{"compound": "Cp overlayer on the (321) face of molybdenum", "system": "A = 1.67 nm²", "method": "optB88-vdW//rev-vdW-DF2", "remark": "not checked against measurements", "mean formation energy per adsorbate at 4.2 per nm², against CH4(g) and H2(g) [eV]": 4.25}